First-principles data

When Mg₃FeO₄ [No. 221] is calculated with r²SCAN+U, the average voltage vs. Li down to 1.5 V is 1.71 V, the capacity for lithium uptake on discharge to 1.5 V is 174 mAh/g, the volume change on Li uptake down to 1.5 V is 15 % and the capacity fraction attributable to Fe if fully reduced is 100 %.